DFT results

Compound  Space group  Functional  Result
ordered Hg₀.₅Zn₀.₅Se  Pmn2₁, no. 31  r2SCAN with spin–orbit coupling  valence-band split-off energy 0.29 eV; energy separation of the spin-split valence bands 0.00 meV; linear-in-k valence-band spin-splitting parameter 0.36 eV Å; spin-orbit-induced spin splitting in the conduction band 0.00 meV; conduction-band spin-splitting coefficient α 0.32 eV Å
ordered CaTe₀.₇₅S₀.₂₅  P2/c, no. 13  r2SCAN with spin–orbit coupling  valence-band split-off energy 0.75 eV; energy separation of the spin-split valence bands 0.00 meV; linear-in-k valence-band spin-splitting parameter 0.00 eV Å; spin-orbit-induced spin splitting in the conduction band 0.00 meV; conduction-band spin-splitting coefficient α 0.00 eV Å
Rb2NiCl6  Fm-3m  r2SCAN with spin–orbit coupling  valence-band split-off energy 0.069 eV; energy separation of the spin-split valence bands 0.00 meV; linear-in-k valence-band spin-splitting parameter 0.00 eV Å; spin-orbit-induced spin splitting in the conduction band 0.00 meV; conduction-band spin-splitting coefficient α 0.00 eV Å
Ti₂Pd₂GaSb (titanium palladium gallium antimonide)  I4̄2d, no. 122  r2SCAN with spin–orbit coupling  valence-band split-off energy 0.10 eV; energy separation of the spin-split valence bands 0.00 meV; spin-orbit-induced spin splitting in the conduction band 6 meV; conduction-band spin-splitting coefficient α 0.14 eV Å
Cu2InGaTe4  I-4  r2SCAN with spin–orbit coupling  valence-band split-off energy 0.54 eV; energy separation of the spin-split valence bands 0.00 meV; linear-in-k valence-band spin-splitting parameter 0.07 eV Å; spin-orbit-induced spin splitting in the conduction band 0.00 meV; conduction-band spin-splitting coefficient α 0.11 eV Å
half-Heusler ZrPdPb  F-43m  r2SCAN with spin–orbit coupling  valence-band split-off energy 0.18 eV; energy separation of the spin-split valence bands 0.00 meV; spin-orbit-induced spin splitting in the conduction band 32 meV; conduction-band spin-splitting coefficient α 0.60 eV Å
Hf₂Ru₃Sb₂ (hafnium ruthenium antimonide)  R3m, no. 160  r2SCAN with spin–orbit coupling  valence-band split-off energy 0.063 eV; energy separation of the spin-split valence bands 0.00 meV; linear-in-k valence-band spin-splitting parameter 0.13 eV Å; spin-orbit-induced spin splitting in the conduction band 26 meV
Li₃LaY₂Se₆ (lithium lanthanum yttrium selenide)  C2/m, no. 12  r2SCAN with spin–orbit coupling  valence-band split-off energy 0.40 eV; energy separation of the spin-split valence bands 0.00 meV; linear-in-k valence-band spin-splitting parameter 0.00 eV Å; spin-orbit-induced spin splitting in the conduction band 0.00 meV; conduction-band spin-splitting coefficient α 0.00 eV Å
stannite Cu2CdSiTe4  I-42m  r2SCAN with spin–orbit coupling  valence-band split-off energy 0.50 eV; energy separation of the spin-split valence bands 2 meV; linear-in-k valence-band spin-splitting parameter 0.16 eV Å; spin-orbit-induced spin splitting in the conduction band 27 meV; conduction-band spin-splitting coefficient α 0.61 eV Å
Na3OBr  Pm-3m  r2SCAN with spin–orbit coupling  valence-band split-off energy 0.051 eV; energy separation of the spin-split valence bands 0.00 meV; linear-in-k valence-band spin-splitting parameter 0.00 eV Å; spin-orbit-induced spin splitting in the conduction band 0.00 meV; conduction-band spin-splitting coefficient α 0.00 eV Å
ordered CdSe₀.₅S₀.₅  P3m1, no. 156  r2SCAN with spin–orbit coupling  valence-band split-off energy 0.25 eV; energy separation of the spin-split valence bands 0.00 meV; spin-orbit-induced spin splitting in the conduction band 0.00 meV
Mg₆Se₅S  C2/m, no. 12  r2SCAN with spin–orbit coupling  valence-band split-off energy 0.37 eV; energy separation of the spin-split valence bands 0.00 meV; linear-in-k valence-band spin-splitting parameter 0.00 eV Å; spin-orbit-induced spin splitting in the conduction band 0.00 meV; conduction-band spin-splitting coefficient α 0.00 eV Å
half-Heusler HfPtSn  -  r2SCAN with spin–orbit coupling  valence-band split-off energy 0.53 eV; energy separation of the spin-split valence bands 22 meV; spin-orbit-induced spin splitting in the conduction band 8 meV; conduction-band spin-splitting coefficient α 0.22 eV Å
HgInGaSe₄ (mercury indium gallium selenide)  I4̄, no. 82  r2SCAN with spin–orbit coupling  valence-band split-off energy 0.36 eV; energy separation of the spin-split valence bands 0.00 meV; spin-orbit-induced spin splitting in the conduction band 0.00 meV
Cs5AsSe4F2  Amm2  r2SCAN with spin–orbit coupling  valence-band split-off energy 0.17 eV; energy separation of the spin-split valence bands 6 meV; spin-orbit-induced spin splitting in the conduction band 0.00 meV
Li₃YS₃ (lithium yttrium sulfide)  R3̄, no. 148  r2SCAN with spin–orbit coupling  valence-band split-off energy 0.095 eV; energy separation of the spin-split valence bands 0.00 meV; linear-in-k valence-band spin-splitting parameter 0.00 eV Å; spin-orbit-induced spin splitting in the conduction band 0.00 meV; conduction-band spin-splitting coefficient α 0.00 eV Å
TiTcPtAl  F-43m  r2SCAN with spin–orbit coupling  valence-band split-off energy 0.16 eV; energy separation of the spin-split valence bands 46 meV; spin-orbit-induced spin splitting in the conduction band 0.00 meV
BaLaAgSe₂S  Cmcm, no. 63  r2SCAN with spin–orbit coupling  valence-band split-off energy 0.15 eV; energy separation of the spin-split valence bands 0.00 meV; linear-in-k valence-band spin-splitting parameter 0.00 eV Å; spin-orbit-induced spin splitting in the conduction band 0.00 meV; conduction-band spin-splitting coefficient α 0.00 eV Å
Cd2SnS4  I-4  r2SCAN with spin–orbit coupling  valence-band split-off energy 0.058 eV; energy separation of the spin-split valence bands 0.00 meV; spin-orbit-induced spin splitting in the conduction band 0.00 meV
Zr2Ru3Bi2  R3m  r2SCAN with spin–orbit coupling  valence-band split-off energy 0.18 eV; energy separation of the spin-split valence bands 0.00 meV; linear-in-k valence-band spin-splitting parameter 0.15 eV Å; spin-orbit-induced spin splitting in the conduction band 18 meV
CdSc₂S₄ thiospinel  -  r2SCAN with spin–orbit coupling  valence-band split-off energy 0.087 eV; energy separation of the spin-split valence bands 0.00 meV; linear-in-k valence-band spin-splitting parameter 0.00 eV Å; spin-orbit-induced spin splitting in the conduction band 0.00 meV; conduction-band spin-splitting coefficient α 0.00 eV Å
barium indium niobate (Ba₂InNbO₆)  Fm3̄m, no. 225  r2SCAN with spin–orbit coupling  valence-band split-off energy 0.018 eV; energy separation of the spin-split valence bands 0.00 meV; linear-in-k valence-band spin-splitting parameter 0.00 eV Å; spin-orbit-induced spin splitting in the conduction band 0.00 meV; conduction-band spin-splitting coefficient α 0.00 eV Å
Ba₃LuYS₆ (barium lutetium yttrium sulfide)  R3̄c, no. 167  r2SCAN with spin–orbit coupling  valence-band split-off energy 0.15 eV; energy separation of the spin-split valence bands 0.00 meV; linear-in-k valence-band spin-splitting parameter 0.00 eV Å; spin-orbit-induced spin splitting in the conduction band 0.00 meV; conduction-band spin-splitting coefficient α 0.00 eV Å
AgCd₂GaTe₄ (silver cadmium gallium telluride)  I4̄2m, no. 121  r2SCAN with spin–orbit coupling  valence-band split-off energy 0.73 eV; energy separation of the spin-split valence bands 6 meV; linear-in-k valence-band spin-splitting parameter 0.30 eV Å; spin-orbit-induced spin splitting in the conduction band 0.00 meV; conduction-band spin-splitting coefficient α 0.06 eV Å